Q: What does r²SCAN+rVV10 give for the (100) face of ZrAgCsTe₂S (Pnma)?
A: The ionization potential (IP) is 1.67 eV.

Task: estimate the r²SCAN+rVV10 result for the (100) surface of Li7BiS2 (P41212).
Answer: ionization potential (IP) 3.92 eV

Task: estimate the r²SCAN+U+rVV10 result for the (100) surface of LiCuO2 (P21/m).
Answer: ionization potential (IP) 6.54 eV

Q: What does r²SCAN+rVV10 give for the (10-11) face of NiMg₂N₂ (R-3m)?
A: The ionization potential (IP) is 4.61 eV.

Q: What does r²SCAN give for the (01-12) face of delafossite ScAgO₂?
A: The ionization potential (IP) is 5.43 eV.

Q: What does r²SCAN give for the (100) face of orthorhombic MgGeN₂?
A: The ionization potential (IP) is 4.97 eV.

Q: What does r²SCAN+rVV10 give for the (001) face of Ag₂KSbS₄ (I-42m)?
A: The ionization potential (IP) is 5.42 eV.

Q: What does r²SCAN+rVV10 give for the (0001) face of Mg₂SI₂ (P-3c1)?
A: The ionization potential (IP) is 6.28 eV.

Q: What does r²SCAN give for the (010) face of EuB₂O₄ (P2₁/c)?
A: The ionization potential (IP) is 2.13 eV.

Task: estimate the r²SCAN+D4 result for the (100) face of H₂TeO₄ (P2₁/c).
Answer: ionization potential (IP) 8.03 eV

Task: estimate the r²SCAN result for the (0001) face of CdSb₂O₆ (P-31m).
Answer: ionization potential (IP) 7.33 eV

Task: estimate the r²SCAN+rVV10 result for the (100) face of InBa₂Sb₂F (P4₂/mcm).
Answer: ionization potential (IP) 3.80 eV

Task: estimate the r²SCAN result for the (100) face of LiCaCdBF₈ (I-4m2).
Answer: ionization potential (IP) 8.32 eV

Task: estimate the r²SCAN result for the (10-1) face of ZnMg₂O₃ (C2/m).
Answer: ionization potential (IP) 5.21 eV

Q: What does r²SCAN give for the (010) face of SrCaS₂O₈ (P-1)?
A: The ionization potential (IP) is 7.67 eV.

Q: What does r²SCAN+rVV10 give for the (20-1) surface of TiTaN3 (C2/m)?
A: The ionization potential (IP) is 7.15 eV.

Task: estimate the r²SCAN+rVV10 result for the (0001) face of PtBa₂I₂ (R-3m).
Answer: ionization potential (IP) 7.03 eV

Q: What does r²SCAN give for the (01-12) face of AlLuF₆ (R-3)?
A: The ionization potential (IP) is 9.85 eV.

Task: estimate the r²SCAN result for the (010) face of Bi₃Ca₂Sr₂K₃F₂₀ (Cmm2).
Answer: ionization potential (IP) 7.08 eV

Task: estimate the r²SCAN+rVV10 result for the (111) face of Bi₂Na₆O (C2/c).
Answer: ionization potential (IP) 2.74 eV

Task: estimate the r²SCAN+rVV10 result for the (001) face of Y₂C₂Te (Pnma).
Answer: ionization potential (IP) 5.25 eV

Task: estimate the r²SCAN result for the (112) surface of MgCdSe2 (P-4m2).
Answer: ionization potential (IP) 6.28 eV

Q: What does r²SCAN+rVV10 give for the (0001) face of Mg₂CaN₂ (P-3m1)?
A: The ionization potential (IP) is 3.29 eV.

Task: estimate the r²SCAN result for the (01-12) face of 3R-CrCuO₂.
Answer: ionization potential (IP) 4.72 eV